First-principles data

crystal & case & functional & remark & E_des(etch product) [eV] \\
\hline
F-terminated m-ZrO2(-111) (18.0 F nm⁻²) & reaction Zr(NH3)2* + 4 F* → Zr vacancy + ZrF4(NH3)2(g) at a top Zr atom (originally bonded to 6 F; already out on the surface, 6.4 Å from its lattice site), in a rebuilt form of the surface, 1.33 nm² cell & rev-vdW-DF2//r²SCAN+rVV10 & not checked against measurements; the last uptake includes an O atom's return to its site; the surface has many rebuilt forms, and lower ones may exist; the surface is metastable, as it has a lower form & 2.97 \\
fluorinated α-Al2O3(0001), with 15.3 F per nm² & reaction Al(CH3COO)3* → Al vacancy + Al(CH3COO)3(g) at a top Al atom (originally bonded to 3 O and 3 F), 1.37 nm² cell & ωB97M-V//r²SCAN+rVV10 & not checked against measurements & 3.26 \\
α-PdCl2(110) & reaction Pd(NMe2)* + Cl* → Pd vacancy + PdCl(NMe2)(g) at a top Pd atom (originally bonded to 4 Cl), 1.55 nm² cell & RPBE//r²SCAN+rVV10 & not checked against measurements; another spin state is close in energy & 2.49 \\
amorphous HfF4 & reaction HfH4* → Hf vacancy + HfH4(g) at a top Hf atom (originally bonded to 6 F), 1.39 nm² cell & ωB97M-V//r²SCAN+rVV10 & not checked against measurements; includes a rearrangement of the surface; one site of one small amorphous model & 3.95 \\
5-coordinated surface site of ScF3 (100) & reaction Sc(C2H5)2* + F* → Sc vacancy + ScF(C2H5)2(g) at a top Sc atom (originally bonded to 5 F), 1.62 nm² cell & ωB97M-V//r²SCAN+rVV10 & not checked against measurements; includes a rearrangement of the surface; the vacancy's form may be peculiar to r2SCAN+rVV10 & 5.28 \\
β-PbF2(111) surface & reaction Pb(acac)2* → Pb vacancy + Pb(acac)2(g) at a top Pb atom (originally bonded to 7 F), 1.35 nm² cell & r²SCAN+rVV10 & not checked against measurements; a state may be metastable; may include a rearrangement of the surface; the vacancy's form may be peculiar to r2SCAN+rVV10 & 2.33 \\
(10-14) surface of FeCl2 & reaction Fe(NH3)* + 2 Cl* → Fe vacancy + FeCl2(NH3)(g) at a top Fe atom (originally bonded to 5 Cl), 1.50 nm² cell & RPBE//r²SCAN+rVV10 & not checked against measurements; includes a rearrangement of the surface; its electronic state is in doubt; the vacancy's form may be peculiar to r2SCAN+rVV10 & -0.14 \\
(111) surface of SrF2 & reaction Sr(CO)* + 2 F* → Sr vacancy + SrF2(CO)(g) at a top Sr atom (originally bonded to 7 F), 1.29 nm² cell & rev-vdW-DF2//r²SCAN+rVV10 & not checked against measurements & 6.10 \\